Relaxed structures from a DFT study of the reaction C4H7O* + H2 → butanal + H* at a full inhibitor layer of butanal (bound by butanal → C4H7O* + ½ H2; 5.4 per nm²) on bare Pt(111)

They can include metastable forms and reference structures, such as a clean host or a free molecule. Learned potentials proposed many of the starting structures, and made any amorphous part.

A slab (C32H57O8Pt100), relaxed in r2SCAN+rVV10 with the first 50 atoms held:
197
Lattice="13.878 0 0 -6.939 12.0187 0 0 0 30" pbc="T T F"
Pt 0 1.602 6
Pt 2.776 1.602 6
Pt 5.551 1.602 6
Pt 8.327 1.602 6
Pt 11.102 1.602 6
Pt -1.388 4.006 6
Pt 1.388 4.006 6
Pt 4.163 4.006 6
Pt 6.939 4.006 6
Pt 9.715 4.006 6
Pt -2.776 6.41 6
Pt 0 6.41 6
Pt 2.776 6.41 6
Pt 5.551 6.41 6
Pt 8.327 6.41 6
Pt -4.163 8.814 6
Pt -1.388 8.814 6
Pt 1.388 8.814 6
Pt 4.163 8.814 6
Pt 6.939 8.814 6
Pt -5.551 11.217 6
Pt -2.776 11.217 6
Pt 0 11.217 6
Pt 2.776 11.217 6
Pt 5.551 11.217 6
Pt 1.388 0.801 8.266
Pt 4.163 0.801 8.266
Pt 6.939 0.801 8.266
Pt 9.715 0.801 8.266
Pt 12.49 0.801 8.266
Pt 0 3.205 8.266
Pt 2.776 3.205 8.266
Pt 5.551 3.205 8.266
Pt 8.327 3.205 8.266
Pt 11.102 3.205 8.266
Pt -1.388 5.609 8.266
Pt 1.388 5.609 8.266
Pt 4.163 5.609 8.266
Pt 6.939 5.609 8.266
Pt 9.715 5.609 8.266
Pt -2.776 8.012 8.266
Pt 0 8.012 8.266
Pt 2.776 8.012 8.266
Pt 5.551 8.012 8.266
Pt 8.327 8.012 8.266
Pt -4.163 10.416 8.266
Pt -1.388 10.416 8.266
Pt 1.388 10.416 8.266
Pt 4.163 10.416 8.266
Pt 6.939 10.416 8.266
Pt 2.792 0.011 10.507
Pt 8.368 0.009 10.497
Pt 11.154 0.013 10.547
Pt 1.432 2.419 10.509
Pt 4.243 2.405 10.537
Pt 6.979 2.403 10.512
Pt 12.503 2.379 10.514
Pt 0.054 4.785 10.515
Pt 2.81 4.809 10.528
Pt 5.592 4.844 10.517
Pt 8.392 4.787 10.524
Pt 11.121 4.77 10.494
Pt -4.136 7.234 10.499
Pt -1.337 7.209 10.475
Pt 1.459 7.216 10.496
Pt 6.967 7.195 10.528
Pt -2.749 9.631 10.522
Pt 0.034 9.599 10.52
Pt 2.849 9.606 10.53
Pt 5.595 9.6 10.521
Pt 5.573 0.007 10.556
Pt 9.737 2.388 10.638
Pt 4.241 7.241 10.617
Pt -5.488 9.622 10.578
Pt -6.9 11.98 10.583
Pt -1.28 4.043 12.749
Pt -2.657 6.382 12.693
Pt 0.096 6.425 12.75
Pt 0.101 1.651 12.767
Pt 2.872 1.678 12.76
Pt 4.242 4.046 12.77
Pt 7.026 4.063 12.76
Pt 2.859 6.426 12.794
Pt 8.41 6.409 12.762
Pt -1.288 8.827 12.792
Pt 1.481 8.767 12.808
Pt 7.076 8.797 12.766
Pt 0.061 11.229 12.778
Pt 5.717 11.201 12.844
Pt -2.663 11.294 12.807
Pt 2.854 11.256 12.755
Pt 8.476 1.697 12.865
Pt -4.037 8.751 12.925
Pt 11.238 1.604 12.998
Pt 5.658 1.67 12.953
Pt 1.484 4.031 12.999
Pt 9.826 4.071 13.041
Pt 4.264 8.837 13.033
Pt -5.406 11.246 12.963
Pt 5.64 6.408 13.065
H 1.427 10.442 13.637
C -3.306 8.583 14.733
C 6.382 1.57 14.754
C 4.517 9.591 14.818
C -4.741 11.451 14.784
C 11.696 1.532 14.912
O 7.617 1.559 14.897
O -2.086 8.672 14.899
O 5.224 10.613 14.914
C 1.459 3.822 14.972
C 10.218 4.359 14.956
C 5.786 6.284 15.033
O -3.525 11.337 14.975
H -0.105 5.28 15.132
H 4.532 4.567 15.222
H 2.365 7.96 15.206
O 12.826 1.773 15.276
O -2.513 4.416 15.338
H 10.135 0.247 15.533
O 2.038 2.911 15.508
H 0.599 0.529 15.574
H 8.438 5.327 15.574
H 3.759 6.079 15.554
O 6.678 6.825 15.641
H 4.85 0.626 15.828
H 9.82 1.923 15.801
H 8.433 3.612 15.836
C 0.706 4.883 15.75
C 4.684 5.519 15.75
H 9.322 7.318 15.824
H -5.126 8.94 15.754
H 1.649 10.378 15.797
C 10.606 1.17 15.892
H 4.831 2.352 15.948
C 9.066 4.502 15.929
H 1.421 5.711 15.865
C -4.213 8.357 15.906
C -5.673 11.753 15.917
C 5.509 1.49 15.969
H 7.547 10.883 16.041
C 4.018 8.997 16.12
C 2.591 8.452 16.162
H 4.74 8.201 16.331
H 0.533 9.122 16.319
C 1.542 9.515 16.46
H -0.555 3.62 16.919
H 2.545 7.674 16.932
H 4.166 9.762 16.89
H 2.62 0.979 17.001
C 0.171 4.416 17.098
C 1.958 0.137 17.213
H 6.978 0.541 17.208
C 4.926 5.31 17.238
H -1.28 6.009 17.208
H -3.081 9.618 17.217
C 11.102 1.047 17.325
C 6.289 1.387 17.274
C -3.56 8.636 17.255
H 11.825 0.228 17.381
H 6.916 2.277 17.389
H 5.767 4.623 17.364
C 9.553 4.727 17.359
H 10.169 5.631 17.38
H -2.754 7.915 17.424
H 3.341 3.84 17.459
H 1.632 9.87 17.491
H 11.653 1.954 17.591
H 10.222 3.91 17.644
H -4.352 11.339 17.575
H 0.979 3.988 17.695
H 5.235 6.253 17.698
C -0.489 5.579 17.826
H 0.321 1.362 17.911
C 3.691 4.759 17.935
H 2.867 5.476 17.895
H 0.233 6.373 18.044
H 2.451 11.941 18.043
H 7.72 5.645 18.061
H -5.374 9.311 18.231
C 0.94 0.537 18.27
C 9.953 0.824 18.296
H 9.251 1.662 18.27
H 4.804 0.297 18.412
H 7.838 3.925 18.426
C 8.411 4.853 18.355
H 8.83 7.594 18.44
C -4.578 8.577 18.383
C 5.375 1.225 18.479
H -6.665 11.724 18.518
H 4.661 2.049 18.552
H -0.932 5.259 18.771
H 3.892 4.545 18.987
H 1.433 0.856 19.192
H 10.313 0.72 19.322
H -4.113 8.785 19.349
H 5.951 1.197 19.407
H 8.788 5.083 19.354

A slab (C32H57O8Pt100), relaxed in r2SCAN+rVV10 with the first 50 atoms held:
197
Lattice="13.878 0 0 -6.939 12.0187 0 0 0 30" pbc="T T F"
Pt 0 1.602 6
Pt 2.776 1.602 6
Pt 5.551 1.602 6
Pt 8.327 1.602 6
Pt 11.102 1.602 6
Pt -1.388 4.006 6
Pt 1.388 4.006 6
Pt 4.163 4.006 6
Pt 6.939 4.006 6
Pt 9.715 4.006 6
Pt -2.776 6.41 6
Pt 0 6.41 6
Pt 2.776 6.41 6
Pt 5.551 6.41 6
Pt 8.327 6.41 6
Pt -4.163 8.814 6
Pt -1.388 8.814 6
Pt 1.388 8.814 6
Pt 4.163 8.814 6
Pt 6.939 8.814 6
Pt -5.551 11.217 6
Pt -2.776 11.217 6
Pt 0 11.217 6
Pt 2.776 11.217 6
Pt 5.551 11.217 6
Pt 1.388 0.801 8.266
Pt 4.163 0.801 8.266
Pt 6.939 0.801 8.266
Pt 9.715 0.801 8.266
Pt 12.49 0.801 8.266
Pt 0 3.205 8.266
Pt 2.776 3.205 8.266
Pt 5.551 3.205 8.266
Pt 8.327 3.205 8.266
Pt 11.102 3.205 8.266
Pt -1.388 5.609 8.266
Pt 1.388 5.609 8.266
Pt 4.163 5.609 8.266
Pt 6.939 5.609 8.266
Pt 9.715 5.609 8.266
Pt -2.776 8.012 8.266
Pt 0 8.012 8.266
Pt 2.776 8.012 8.266
Pt 5.551 8.012 8.266
Pt 8.327 8.012 8.266
Pt -4.163 10.416 8.266
Pt -1.388 10.416 8.266
Pt 1.388 10.416 8.266
Pt 4.163 10.416 8.266
Pt 6.939 10.416 8.266
Pt 2.793 0.011 10.507
Pt 8.368 0.008 10.496
Pt 11.155 0.013 10.547
Pt -1.375 2.379 10.513
Pt 1.432 2.419 10.51
Pt 4.243 2.405 10.536
Pt 6.98 2.402 10.512
Pt 0.055 4.785 10.515
Pt 2.811 4.809 10.528
Pt 5.592 4.844 10.518
Pt 8.392 4.788 10.524
Pt 11.121 4.769 10.494
Pt -4.135 7.234 10.499
Pt -1.337 7.209 10.475
Pt 1.459 7.215 10.497
Pt 6.967 7.195 10.528
Pt -2.749 9.631 10.522
Pt 0.033 9.599 10.52
Pt 2.849 9.606 10.53
Pt 5.596 9.6 10.521
Pt 5.573 0.006 10.556
Pt 9.738 2.387 10.637
Pt 4.241 7.241 10.617
Pt -5.487 9.622 10.579
Pt -6.899 11.98 10.583
Pt -1.281 4.044 12.748
Pt -2.658 6.381 12.694
Pt 0.102 1.651 12.768
Pt 2.873 1.679 12.76
Pt 4.242 4.045 12.77
Pt 7.027 4.061 12.76
Pt 0.096 6.424 12.751
Pt 2.859 6.426 12.795
Pt 8.41 6.408 12.762
Pt -1.289 8.825 12.791
Pt 1.48 8.766 12.809
Pt 7.076 8.795 12.766
Pt 0.061 11.228 12.778
Pt 5.717 11.2 12.843
Pt -2.664 11.293 12.808
Pt 2.855 11.256 12.754
Pt 8.478 1.696 12.865
Pt -4.038 8.75 12.927
Pt 11.238 1.605 12.996
Pt 5.66 1.669 12.952
Pt 1.483 4.031 13
Pt 9.825 4.071 13.041
Pt 4.263 8.837 13.033
Pt -5.406 11.245 12.964
Pt 5.639 6.408 13.064
H 1.423 10.438 13.636
C -3.303 8.581 14.734
C 6.387 1.569 14.752
C 4.515 9.591 14.819
C -4.74 11.451 14.784
C 11.702 1.535 14.907
O 7.624 1.555 14.894
O -2.082 8.67 14.897
O 5.224 10.612 14.914
C 1.457 3.819 14.973
C 10.212 4.358 14.957
C 5.779 6.283 15.031
O -3.522 11.341 14.972
H -0.11 5.275 15.133
H 4.518 4.572 15.214
H 2.342 7.988 15.205
O 12.836 1.771 15.264
O -2.52 4.414 15.343
H 10.151 0.249 15.544
O 2.037 2.909 15.509
H 0.603 0.526 15.583
H 8.433 5.328 15.573
H 3.752 6.085 15.56
O 6.672 6.822 15.642
C 4.675 5.52 15.748
H 4.834 0.648 15.815
H 9.826 1.925 15.799
H 8.422 3.612 15.828
C 0.702 4.879 15.752
H 9.317 7.32 15.823
H -5.114 8.948 15.768
H 1.663 10.419 15.797
C 10.617 1.177 15.894
C 9.057 4.501 15.928
H 1.414 5.708 15.868
C -4.206 8.355 15.911
C -5.67 11.748 15.92
C 5.514 1.492 15.967
H 4.859 2.373 15.956
H 7.549 10.877 16.039
C 4.01 8.999 16.119
C 2.574 8.476 16.161
H 4.719 8.19 16.327
H 0.526 9.179 16.314
C 1.542 9.556 16.458
H -0.551 3.605 16.918
H 2.515 7.7 16.931
H 4.171 9.759 16.892
H 2.62 0.971 17.011
C 0.167 4.408 17.098
C 1.964 0.122 17.217
H 6.943 0.478 17.202
C 4.923 5.303 17.233
H -1.3 5.986 17.205
H -3.058 9.597 17.226
C 11.121 1.068 17.326
C 6.293 1.356 17.269
C -3.543 8.618 17.258
H 11.851 0.255 17.384
H 6.96 2.215 17.381
H 5.758 4.607 17.352
C 9.539 4.717 17.36
H 10.154 5.622 17.39
H -2.742 7.891 17.415
H 3.33 3.844 17.471
H 1.635 9.908 17.489
H 11.664 1.981 17.584
H 10.209 3.9 17.642
H -4.339 11.324 17.566
H 0.977 3.987 17.697
H 5.247 6.241 17.693
C -0.505 5.564 17.825
H 0.328 1.334 17.941
C 3.687 4.765 17.938
H 2.868 5.488 17.895
H 0.207 6.365 18.044
H 7.707 5.631 18.066
H 2.489 11.946 18.064
C 0.95 0.504 18.285
C 9.979 0.839 18.304
H 9.265 1.666 18.274
H -5.344 9.298 18.254
H 4.747 0.347 18.403
H 7.818 3.906 18.408
C 8.394 4.834 18.353
H 8.844 7.576 18.44
C -4.554 8.555 18.392
C 5.374 1.238 18.475
H -6.652 11.686 18.521
H 4.71 2.102 18.555
H -0.948 5.24 18.769
H 3.89 4.559 18.991
H 1.446 0.809 19.209
H 10.346 0.752 19.329
H 5.949 1.17 19.401
H 8.767 5.048 19.356
H -4.081 8.746 19.357
